amorphous InGaZnO4 (cooled at 270 K/ps), O atom (neighbours Ga at 1.89 Å (which has 4 O), Ga at 1.91 Å (4 O), Ga at 1.98 Å (4 O); 1.68 Å from the defect) at an O vacancy (charge +2; the missing O was bonded to 1 In and 2 Ga; nearest metals Ga at 1.6 Å, Ga at 2.1 Å, In at 2.3 Å, In at 3.3 Å and Zn at 3.6 Å) | HSE06 on r2SCAN geometries (remark: such values missed their lab check; a learned potential made the glass; includes a lasting rearrangement of the glass) | electric quadrupole coupling constant C_Q of the O-17 nucleus 6.50 MHz | asymmetry η<sub>Q</sub> of the quadrupole coupling tensor 0.48